DFT results

Crystal	Space group	Theory	Remark	Oxidation potential vs. Li metal [V]
BaLi2Cl4	I422, no. 97	DFT-r2SCAN	the crystal is unstable	3.96